DFT results

compound; case; theory; remark; quadrupole coupling C_Q of ¹⁷O [MHz]
low-density amorphous structure of InGaZnO4 at 5.24 grams per cubic centimetre; O atom (bonded to 3 In and 1 Ga at 1.89 to 2.26 Å), quenched structure 6, no defects; LAK on r2SCAN geometries; "such values missed their lab check; a learned potential made the glass"; -2.31